First-principles data

gas-phase reaction CoCp(CO) + C6H5OH → CoH(OC6H5)Cp(CO), second reactant: a molecular model of a phenolic hydroxyl; surface modeled: an oxidised carbon mask, or a resist
functional: ωB97M-V//ωB97X-D3(BJ)
remark: not checked against measurements
activation enthalpy at 298 K (from separated reactants, singlet path): 93.2 kJ/mol

gas-phase reaction Sn(OMe)4 + NH3 → Sn(NH2)(OMe)3 + MeOH
functional: CCSD(T)//PBE0-D3(BJ)
remark: not checked against measurements; the saddle lies below the separated products; the reactants first form a complex; the barrier from the reactants' complex may be much higher
activation enthalpy at 298 K (one step, from separated reactants): 3.1 kJ/mol

gas-phase reaction Al(CH2CHCH2)(N(CH3)2)2 → Al(N(CH3)2) + CH3N(CH3)CH2CHCH2
functional: RPBE//PBE0-D3(BJ)
remark: the same calculation in ωB97M-V missed its lab check on main-group barriers; the saddle lies below the separated products
activation enthalpy at 298 K (one step): 168.3 kJ/mol

gas-phase reaction between TiI₄ and SiF₂ yielding the insertion product Ti(SiF₂I)I₃
functional: r2SCAN-D4//ωB97X-D3(BJ)
remark: the same calculation in ωB97M-V missed its lab check on activation energies
activation enthalpy at 298 K (from separated reactants, singlet path): -8.8 kJ/mol

the gas-phase reaction Zn(NEt2)2 → Zn(NHEt)(NEt2) + C2H4
functional: CCSD(T)//PBE0-D3(BJ)
remark: not checked against measurements
activation enthalpy at 298 K (one step): 264.6 kJ/mol

gas-phase reaction Ir(EtCp)(cod) + HF → IrF(cod) + EtCpH, cod: 1,5-cyclooctadiene
functional: r2SCAN-D4//PBE0-D3(BJ)
remark: not checked against measurements; the saddle lies below the separated products; the barrier from the reactants' complex may be much higher
activation enthalpy at 298 K (one step, from separated reactants): 64.1 kJ/mol

gas-phase reaction Al(CH3CH(CH3)O)Cl2 → AlHCl2 + CH3C(CH3)O
functional: RPBE//PBE0-D3(BJ)
remark: the same calculation in ωB97M-V missed its lab check on main-group barriers; the saddle lies below the separated products
activation enthalpy at 298 K (one step): 102.4 kJ/mol

gas-phase reaction Mo(OEt)6 → MoH(OEt)5 + MeCHO
functional: r2SCAN-D4//PBE0-D3(BJ)
remark: not checked against measurements
activation enthalpy at 298 K (one step): 185.3 kJ/mol

gas-phase reaction Ge(OiPr)4 + H2S → Ge(OiPr)3(SH) + iPrOH
functional: ωB97M-V//PBE0-D3(BJ)
remark: not checked against measurements; the barrier from the reactants' complex may be much higher
activation enthalpy at 298 K (one step, from separated reactants): 70.8 kJ/mol
Gibbs energy of activation at 298 K and 1 bar (one step, from separated reactants): 119 kJ/mol
Gibbs energy of activation at 500 K and 1 bar (one step, from separated reactants): 152 kJ/mol
Gibbs energy of activation at 700 K and 1 bar (one step, from separated reactants): 184 kJ/mol

the gas-phase reaction Sn(NMe2)4 + H2S → Sn(NMe2)3(SH) + HNMe2
functional: ωB97M-V//PBE0-D3(BJ)
remark: not checked against measurements; the reactants first form a complex; the barrier from the reactants' complex may be much higher
activation enthalpy at 298 K (one step, from separated reactants): -2.4 kJ/mol
Gibbs energy of activation at 298 K and 1 bar (one step, from separated reactants): 37 kJ/mol
Gibbs energy of activation at 500 K and 1 bar (one step, from separated reactants): 65 kJ/mol
Gibbs energy of activation at 700 K and 1 bar (one step, from separated reactants): 93 kJ/mol

gas-phase ligand exchange between MoF₅ and SiH₂Cl₂ to form MoClF₄ and SiH₂ClF
functional: ωB97M-V//ωB97X-D3(BJ)
remark: not checked against measurements
activation enthalpy at 298 K (from separated reactants, doublet path): 9.1 kJ/mol

gas-phase ligand exchange between Rh(CH₂CHCH₂)₃ and SiH₂I₂ to form Rh(CH₂CHCH₂)₂I and SiH₂ICH₂CHCH₂
functional: r2SCAN-D4//ωB97X-D3(BJ)
remark: not checked against measurements
activation enthalpy at 298 K (from separated reactants, singlet path): 31.1 kJ/mol

gas-phase ligand exchange between SiF₄ and Zn(C₂H₅)₂ to form SiF₃CH₂CH₃ and Zn(C₂H₅)F
functional: PBE0-D3(BJ)//ωB97X-D3(BJ)
remark: not checked against measurements
activation enthalpy at 298 K (from separated reactants, singlet path): 75.1 kJ/mol

the gas-phase reaction MoO2(Me-amd)2 + H2 → MoO2H(Me-amd) + HMe-amd, Me-amd: N,N'-dimethylacetamidinato
functional: r2SCAN-D4//PBE0-D3(BJ)
remark: not checked against measurements
activation enthalpy at 298 K (one step, from separated reactants): 95.8 kJ/mol

gas-phase reaction TiCp(NMe2)3 + HF → TiCpF(NMe2)2 + HNMe2
functional: CCSD(T)//PBE0-D3(BJ)
remark: not checked against measurements; the reactants first form a complex; the barrier from the reactants' complex may be much higher
activation enthalpy at 298 K (one step, from separated reactants): -29.3 kJ/mol

the gas-phase reaction Hf(CH3)2Cp2 + cyclo[CH2SiH2CH2SiH2] → Hf(CH2SiH2CH2SiH2CH3)(CH3)Cp2, second reactant: a molecular model of a carbosilane ring of two Si; surface modeled: a low-k organosilicate
functional: ωB97M-V//ωB97X-D3(BJ)
remark: not checked against measurements; another of the model's groups binds in the highest saddle, which may lie too low
activation enthalpy at 298 K (from separated reactants, singlet path): 150.5 kJ/mol